Calculated properties

We ran AM05 on CoHgF2 [R-3m] (spins parallel) and found that its maximum spin magnetic moment on a single atom is 2.471 Bohr magnetons.
When TaRhNiZn [I-4m2] (on the lattice of TaRhPtZn) is calculated with DFT (PBEsol), the maximum spin magnetic moment on a single atom is 0.000 Bohr magnetons.
In experiments on unstrained NiTiO3 (trigonal, R-3), the ordered moment is 2.2 μB (for Ni, 4.2 K). We ran r2SCAN meta-GGA on ilmenite NiTiO3 [R-3] (-1% uniaxial strain along [0001]) and found that its maximum spin magnetic moment on a single atom is 1.641 Bohr magnetons, its energy difference ΔE with respect to the unstrained lattice is 0.809 meV/atom and its applied uniaxial stress (σ > 0 for tension) is -2.305 GPa.
As measured, MnO (Fm-3m) at ambient pressure has an ordered moment of 4.892 μB (for Mn, bulk). We ran r2SCAN meta-GGA on manganese(II) oxide [Cm] (at 8 GPa) and found that its maximum spin magnetic moment on a single atom is 4.276 Bohr magnetons.
When Sc2TiVO6 [R3] is calculated with vdW-DF-cx+U (remark: not the ground state), the maximum spin magnetic moment on a single atom is 2.553 Bohr magnetons.
We ran HSE06 hybrid DFT on CrAs2 [Pnnm] (spins up-down-up-down) and found that its maximum spin magnetic moment on a single atom is 2.125 Bohr magnetons.
When CrPtF6 [P-1] (on the lattice of CuPtF6) is calculated with DFT (PBEsol) (remark: doubtful), the maximum spin magnetic moment on a single atom is 2.254 Bohr magnetons.
When MgMnO2 [P2_1/m] is calculated with DFT (PBEsol), the maximum spin magnetic moment on a single atom is 4.309 Bohr magnetons.
When TiMnAs [P-62m] (spins 120° order) is calculated with DFT (PBEsol), the maximum spin magnetic moment on a single atom is 1.292 Bohr magnetons.
When Nb2VPt [P4_2/mmc] (spins alternating (110) planes) is calculated with DFT (PBEsol) (remark: doubtful), the maximum spin magnetic moment on a single atom is 0.239 Bohr magnetons.
When Heusler FeCo2Ge [Fm-3m] (-3% biaxial strain in the (110) plane) is calculated with PBEsol+SOC, the maximum spin magnetic moment on a single atom is 2.719 Bohr magnetons and the largest orbital moment magnitude on any atom is 0.070 Bohr magnetons.
When copper metasilicate [Pmma] (-2.4% biaxial strain in the (001) plane, other dimensions held) is calculated with DFT-LDA (remark: not the ground state), the maximum spin magnetic moment on a single atom is 0.636 Bohr magnetons.
When FeBi2F8 [C2/m] (+0.5% biaxial strain in the (001) plane) is calculated with r2SCAN+rVV10, the maximum spin magnetic moment on a single atom is 3.524 Bohr magnetons, the energy difference ΔE with respect to the unstrained lattice is 0.250 meV/atom and the mean in-plane stress (negative in compression) is 0.555 GPa.
We ran revM06 on NdSH [P4/nmm] and found that its maximum spin magnetic moment on a single atom is 3.186 Bohr magnetons.
We ran DFT (PBEsol) on CrGa [Fd-3m] and found that its maximum spin magnetic moment on a single atom is 1.703 Bohr magnetons.
When BaInVF6 [P3m1] (spins parallel) is calculated with HSE12, the maximum spin magnetic moment on a single atom is 1.539 Bohr magnetons.
When MgVO3 [Cmcm] (-3% biaxial strain in the (010) plane) is calculated with r2SCAN meta-GGA, the maximum spin magnetic moment on a single atom is 1.020 Bohr magnetons, the median ħω of optical transitions is 7.437 eV and the mean in-plane stress (negative in compression) is -6.724 GPa.
We ran r2SCAN meta-GGA on K2NiPbO4 [P2/m] (spins alternating (100) planes) and found that its maximum spin magnetic moment on a single atom is 1.677 Bohr magnetons and its total energy relative to the FM-initialised calculation is -4.32 meV per Ni atom.
When K2H4CoS2O10 [P-1] is calculated with LDA+U, the maximum spin magnetic moment on a single atom is 2.647 Bohr magnetons.
When Na2MoOCl5 [I4mm] is calculated with LAK, the maximum spin magnetic moment on a single atom is 0.924 Bohr magnetons.
We ran HSEsol on Hf2VS4Te2 [P3m1] and found that its maximum spin magnetic moment on a single atom is 1.786 Bohr magnetons.
When MnBeSe2 [P-4m2] (spins parallel) is calculated with r2SCAN meta-GGA, the maximum spin magnetic moment on a single atom is 4.308 Bohr magnetons.
We ran HSE06 hybrid DFT on MnGa2SbO8 [Cmmm] and found that its maximum spin magnetic moment on a single atom is 2.664 Bohr magnetons.
We ran HSE06 hybrid DFT on ScTi2AsO6 [R3] and found that its maximum spin magnetic moment on a single atom is 1.167 Bohr magnetons.